Computed values

We ran SevenNet-l3i5 (machine-learned potential) on BaAg2VSe4 (I222, No. 23) and found that its heat of formation is -0.80 eV per atom. We ran hybrid DFT (HSE06) on Al2Si2SO5 (Cm, No. 8) and found that its heat of formation is -2.41 eV per atom. We ran DFT (PBEsol) on Ca3MgSO3 (Amm2) and found that its heat of formation is -2.57 eV per atom. When YH2Cl (P6/mmm, No. 191) is calculated with DFT (PBEsol), the heat of formation is -1.13 eV per atom. When In3Al3NP5 (P3m1, No. 156) is calculated with SCAN, the heat of formation is -0.42 eV per atom. When CaZnSiGeN4 (I-4, No. 82) is calculated with DFT (LDA), the heat of formation is -1.17 eV per atom. We ran PET-OMat-S (machine-learned potential) on YCo9Si2 (I41/amd, No. 141) and found that its heat of formation is -0.32 eV per atom. When Mo5B2P (I4/mcm, No. 140) is calculated with PET-OMat-S (machine-learned potential), the heat of formation is -0.43 eV per atom. We ran r²SCAN+D3(BJ)-ATM on ordered Mg0.25Cd0.25Zn0.5Te (R3m, No. 160) (remark: doubtful: it includes the strain energy of another functional's geometry) and found that its heat of formation is -0.64 eV per atom. When HgZn2S3 (P21, No. 4) is calculated with vdW-DF3-opt1 (remark: doubtful: it includes the strain energy of another functional's geometry), the heat of formation is -0.64 eV per atom. We ran optB88-vdW on Au4Ag3Al (P4/mmm, No. 123) (remark: doubtful: it includes the strain energy of another functional's geometry) and found that its heat of formation is -0.14 eV per atom. We ran hybrid DFT (HSE06) on V2CrB6 (P6/mmm, No. 191) (remark: doubtful: it includes the strain energy of another functional's geometry) and found that its heat of formation is -0.61 eV per atom. When lithium platinate (C2/m, No. 12) is calculated with DFT (r2SCAN), the heat of formation is -1.50 eV per atom. We ran DFT (PBEsol) on ordered TiW0.5Mo0.5C2 (C2/m, No. 12) and found that its heat of formation is -0.53 eV per atom. We ran SOGGA on WNiAl (Cmmm) (remark: doubtful: it includes the strain energy of another functional's geometry) and found that its heat of formation is -0.14 eV per atom. We ran rVV10 on a nanosheet of ordered In0.5Ga0.5Se0.5Te0.5 (P3m1, No. 156) (1-layer) and found that its heat of formation is -0.27 eV per atom. Experimentally, AuSn4 (η, PtSn4 type, Aea2) has a formation enthalpy of -39.5 kJ/mol. When η-AuSn4 (Ccce) is calculated with PET-OMAD-S (machine-learned potential), the heat of formation is -0.11 eV per atom. We ran MS0 on Rb2PdP2 (Cmcm, No. 63) (remark: doubtful: it includes the strain energy of another functional's geometry) and found that its heat of formation is -0.57 eV per atom. When a nanosheet of SnMoSe3Te (Pm, No. 6) (1-layer) is calculated with DFT (r2SCAN) (remark: doubtful: it includes the strain energy of another functional's geometry), the heat of formation is -0.20 eV per atom. We ran hybrid DFT (HSE06) on Mg4PtCu (I422, No. 97) (remark: doubtful: it includes the strain energy of another functional's geometry) and found that its heat of formation is -0.46 eV per atom. We ran r²SCAN+rVV10 on BaTaRhO6 (P312, No. 149) and found that its heat of formation is -2.25 eV per atom. We ran DFT (r2SCAN) on TiNiCo6 (Fm-3m, No. 225) (remark: doubtful) and found that its heat of formation is -0.05 eV per atom. When ordered ZrIn0.5Al0.375Ga0.125 (I4/mmm, No. 139) is calculated with DFT (r2SCAN), the heat of formation is -0.49 eV per atom. We ran DFT (r2SCAN) on Th4CuAg3As4O4 (I-42m, No. 121) and found that its heat of formation is -2.08 eV per atom.